First-principles data

When LuAsO4 (#141) is calculated with HSE06, the computed energy gap is 5.98 eV.

We ran evGW0 on wollastonite (CaSiO3) (P-1) and found that its computed energy gap is 8.45 eV.

We ran r2SCAN on Mg3SrSiN4 (#88) and found that its lattice thermal conductivity along the a axis at room temperature from the Boltzmann transport equation with r2SCAN is 3.50 W/m·K, its κph(300 K) parallel to b from the Peierls–Boltzmann equation at the r²SCAN level is 3.50 W/m·K, its lattice thermal conductivity along the c axis at room temperature (BTE, r2SCAN) is 3.64 W/m·K, its mean free path above which phonons carry half of the heat at room temperature (Boltzmann transport, r²SCAN) is 49.5 nm, its direction-averaged phonon thermal conductivity of the isotopically pure crystal at room temperature from the Boltzmann transport equation with r2SCAN is 3.58 W/m·K and its Γ_4ph/Γ_total of heat-carrying phonons at room temperature (r2SCAN, BTE) is 7.5 %.

We ran Boltzmann equation in r2SCAN on phe-BeP2N4 and found that its off-diagonal share of the lattice thermal conductivity at room temperature from r2SCAN Boltzmann transport is 0.82 %, its max/min LTC anisotropy at room temperature (DFT-r2SCAN + BTE) is 1.57, its r2SCAN BTE phonon thermal conductivity κph in the direction of poorest heat conduction at room temperature is 79.39 W/m·K, its mean relative spectral width of the phonon modes at room temperature from Boltzmann transport theory at the r²SCAN level is 0.22 % and its r²SCAN-calculated mean κph at room temperature is 94.5 W/m·K.

When the (001) facet of SiP4O12 (#60) is calculated with r2SCAN, the surface energy σ is 0.54 J m⁻².

When Er2CTe (P63/mmc) is calculated with r2SCAN+rVV10, the bulk modulus B0 is 101 GPa.

We ran GW (G0W0@r2SCAN) on In2S3 (#167) (start: r²SCAN) and found that its computed energy gap is 1.54 eV. Experimentally, In2S3 (β, I41/amd) has a band gap of 2.0 eV.

We ran r2SCAN+rVV10 on Al3CuAs2Te2 (#115) and found that its bulk modulus B0 is 68 GPa.